{"compound": "In2AlAs2Sb (100) surface", "space_group": "I-4m2", "system": "film 10.8 angstroms in thickness", "method": "PBEsol+D3(BJ)", "remark": "doubtful: it includes the strain energy of another functional's geometry", "surface energy per unit area [J/m^2]": 0.79}
{"compound": "Ti3Ru2Cu (110) surface", "space_group": "P4/mmm", "system": "film 8.6 angstroms in thickness", "method": "r2SCAN+SOC", "surface energy per unit area [J/m^2]": 2.33}
{"compound": "TaNb2Mo3 (110) surface", "space_group": "Amm2", "system": "film 7.8 angstroms in thickness", "method": "DFT-r2SCAN", "surface energy per unit area [J/m^2]": 3.02}
{"compound": "ordered YAs0.5Sb0.5 (11-20) surface", "space_group": "P63/mmc", "system": "film 8.3 angstroms in thickness", "method": "PET-MAD-S 1.6 (machine-learned potential)", "surface energy per unit area [J/m^2]": 1.14}
{"compound": "CdInSbS (11-20) surface", "space_group": "R3m", "system": "film 6.6 angstroms in thickness", "method": "MACE-MPA-0+D3(BJ) (machine-learned potential)", "surface energy per unit area [J/m^2]": 0.50}
{"compound": "Cd3Hg2STe4 (11-20) surface", "space_group": "R3m", "system": "film 4.5 angstroms in thickness", "method": "DFT-HSE06", "surface energy per unit area [J/m^2]": 0.13}
{"compound": "Rh3Ni7", "space_group": "C2/m", "system": "(110) surface, 13.8 Å film", "method": "MACE-MPA-0 (machine-learned potential)", "surface energy per unit area [J/m^2]": 2.33}
{"compound": "ThCuPO (101) surface", "space_group": "P4/nmm", "system": "film 10.5 angstroms in thickness", "method": "DFT-r2SCAN", "surface energy per unit area [J/m^2]": 1.42}
{"compound": "hcp barium metal (10-10) surface", "system": "film 15.0 angstroms in thickness", "method": "MACE-MPA-0 (machine-learned potential)", "surface energy per unit area [J/m^2]": 0.26}
{"compound": "Hf4TiC5", "space_group": "I4/m", "system": "(100) surface, 10.8 Å film", "method": "DFT-PBEsol", "surface energy per unit area [J/m^2]": 2.69}
{"compound": "Mo2PtC (10-10) surface", "space_group": "P-3m1", "system": "film 7.5 angstroms in thickness", "method": "HSE12s", "remark": "doubtful: it includes the strain energy of another functional's geometry", "surface energy per unit area [J/m^2]": 2.25}
{"compound": "WIrCo2", "space_group": "Cmcm", "system": "(010) surface, 8.9 Å film", "method": "optB88-vdW", "remark": "doubtful: it includes the strain energy of another functional's geometry", "surface energy per unit area [J/m^2]": 3.48}